Computed values

r²SCAN predicts that L21 Co2MnGa (+0.8% uniaxial strain along [110]) has a density of 8.773 g/cm³, a mean distance to the nearest neighbour of 2.456 Å, a shortest distance from Ga to its first shell of neighbours of 2.456 Å, a longest distance from Ga to its first shell of neighbours of 2.467 Å and a mean transverse strain of -0.204 %.
HSE06 gives Mg3Pb2HgS6 (P3m1) a density of 4.507 g/cm³, a mean distance to the nearest neighbour of 2.544 Å, a lattice constant a of 4.132 Å, a lattice constant c of 21.93 Å and a mean distance from the Pb site to its 4 nearest neighbours of 2.852 Å.
r²SCAN gives tetragonal CaMg2NBi (P4/mmm) a density of 5.411 g/cm³, a mean distance to the nearest neighbour of 2.443 Å, a mean distance from Ca to its 2 nearest neighbours of 2.435 Å and a mean distance from Mg to its 2 nearest neighbours of 2.216 Å.
r²SCAN gives tetragonal BaYTe2F (P4/mmm) a density of 5.214 g/cm³, a mean distance to the nearest neighbour of 2.829 Å, a lattice constant a of 6.025 Å, a lattice constant c of 4.391 Å and a mean distance from the Te site to its 2 nearest neighbours of 3.012 Å.
r²SCAN predicts that orthorhombic AlNb2Mo3 (Cmmm) has a density of 8.537 g/cm³, a mean distance to the nearest neighbour of 2.734 Å, a lattice constant a of 4.418 Å, a lattice constant b of 13.40 Å, a lattice constant c of 3.290 Å and a mean distance from the Al site to its 8 nearest neighbours of 2.770 Å.
r²SCAN gives monoclinic CdPb3Sn2Se4Te2 (C2) a density of 7.199 g/cm³, a mean distance to the nearest neighbour of 2.931 Å, a lattice constant a of 7.612 Å, a lattice constant b of 12.99 Å, a lattice constant c of 7.646 Å and a β of the conventional cell of 109.7 °.
r²SCAN predicts that monoclinic Hf4NbVC6 (C2/m) has a density of 11.02 g/cm³, a mean distance to the nearest neighbour of 2.243 Å, a lattice constant a of 16.66 Å, a lattice constant b of 3.210 Å, a lattice constant c of 5.556 Å and a β of the conventional cell of 109.4 °.
r²SCAN predicts that tetragonal MoNi6Zn (P4/mmm) has a density of 9.479 g/cm³, a mean distance to the nearest neighbour of 2.507 Å, a lattice constant a of 3.570 Å, a lattice constant c of 7.058 Å and a mean distance from the Ni site to its 12 nearest neighbours of 2.515 Å.
r²SCAN predicts that tetragonal ZrZnAl2 (P4/mmm) has a density of 5.230 g/cm³, a mean distance to the nearest neighbour of 2.864 Å, a lattice constant a of 4.075 Å, a lattice constant c of 4.026 Å and a mean distance from the Zn site to its 12 nearest neighbours of 2.870 Å.
r²SCAN gives tetragonal ordered Zn0.5Cd0.5GeAs2 (I-4) a density of 5.411 g/cm³, a mean distance to the nearest neighbour of 2.468 Å, a lattice constant a of 5.819 Å, a lattice constant c of 11.29 Å and a mean distance from the Zn site to its 4 nearest neighbours of 2.478 Å.
r²SCAN gives Ti2NbTa3N6 (R3) a density of 10.77 g/cm³, a mean distance to the nearest neighbour of 2.179 Å, a lattice constant a of 5.055 Å, a lattice constant c of 17.04 Å and a mean distance from the Ta site to its 6 nearest neighbours of 2.201 Å.
r²SCAN gives monoclinic Ca2ZnN2 (C2/m) a density of 3.529 g/cm³, a mean distance to the nearest neighbour of 2.089 Å, a lattice constant a of 11.14 Å, a lattice constant b of 4.898 Å, a lattice constant c of 7.097 Å and a β of the conventional cell of 122.5 °.
r²SCAN gives trigonal VTa4TiC6 (P-3m1) a density of 11.66 g/cm³, a mean distance to the nearest neighbour of 2.188 Å, a lattice constant a of 3.116 Å, a lattice constant c of 15.15 Å and a mean distance from the Ti site to its 6 nearest neighbours of 2.193 Å.
r²SCAN predicts that Au3Pd (P63/mmc) has a density of 17.17 g/cm³, a mean distance to the nearest neighbour of 2.847 Å, a lattice constant a of 5.728 Å, a lattice constant c of 4.746 Å and a mean distance from the Pd site to its 12 nearest neighbours of 2.874 Å.
r²SCAN predicts that orthorhombic Sc2HfO (Cmmm) has a density of 6.842 g/cm³, a mean distance to the nearest neighbour of 2.220 Å and a lattice constant c of 3.191 Å.
r2SCAN+D3(BJ) gives HfSe5 (Cmcm) a density of 6.114 g/cm³, a mean distance to the nearest neighbour of 2.538 Å, a lattice constant a of 3.681 Å, a lattice constant b of 13.73 Å, a lattice constant c of 12.32 Å and a mean distance from Hf to its 8 nearest neighbours of 2.721 Å.